Calculated properties

compound & symmetry & case & method & result & experiment \\
\hline
Ba2Fe2O5 & P4/mmm & (102) surface & r²SCAN & ionization potential 4.26 eV & - \\
MgPt & R-3m & - & r²SCAN & shear modulus 34 GPa; Young's modulus 95 GPa & - \\
Cu2ZnSiTe2Se2 & C2 & - & DD-r²SCANH with spin-orbit coupling & theoretical band gap 1.20 eV & - \\
NaBi12O20 & I23 & - & r²SCAN & volume 15.8 Å³ per atom & - \\
Nb4RuRh3Ge4 & P-43m & - & r²SCAN & density 8.46 g/cm³; energy above competing phases 51 meV/atom; cohesive energy 5.88 eV/atom; states at Fermi level 0.56 per eV per atom & - \\
IrCu & P-3m1 & - & r²SCAN & density 16.19 g/cm³; energy above competing phases 40 meV/atom; cohesive energy 5.45 eV/atom; states at Fermi level 0.57 per eV per atom & - \\
Ni4TiGe3O12 & R-3 & ion: Cu, by: interstitial, directions: 1 & r²SCAN (on a learned potential's structures, which DFT didn't relax again where its forces were small, with any size correction from that potential's own relaxations) & migration barrier for interstitial Cu along the easiest path 1.22 eV & - \\
Tm3Pt2Ga9 & Immm & (110) surface & r²SCAN & work function 3.66 eV & - \\
wurtzite manganese monoxide & - & - & r²SCAN+U & theoretical least direct gap 1.12 eV & - \\
Ti6Ni17Ge7 & I4mm & - & r²SCAN & density 8.11 g/cm³; energy above competing phases 24 meV/atom; cohesive energy 4.97 eV/atom; states at Fermi level 0.56 per eV per atom & - \\
Ga4As3P(110) slab & P-43m & - & r²SCAN+rVV10 & surface energy 0.90 J/m² & - \\
Pd5Se4 & P21/c & (10-2) surface, slab: large & the study of adsorption in BEEF-vdW (on RPBE's structures) & spread of the adsorption energy of C over BEEF-vdW's ensemble 0.30 eV; spread of the adsorption energy of CH3 over BEEF-vdW's ensemble 0.12 eV; spread of the adsorption energy of C less that of CH3 over BEEF-vdW's ensemble 0.36 eV & - \\
NaPuO3 & Pnma & - & r²SCAN & density 7.64 g/cm³; energy above competing phases 66 meV/atom; cohesive energy 5.30 eV/atom & - \\
Sc4Sb2N3 & P-3m1 & - & r²SCAN & volume 16.6 Å³ per atom & - \\
CuCl2 & Pnnm & - & r²SCAN+rVV10 & density 3.52 g/cm³; energy above competing phases 6 meV/atom; cohesive energy 3.05 eV/atom & CuCl2 (C2/m): cohesive energy = 2.85 eV per atom (heats of formation); CuCl2 (tolbachite, C2/m): density = 3.4 g/cm³ \\
TaVO5(100) slab & Pnma & - & r²SCAN & surface energy 0.54 J/m² & - \\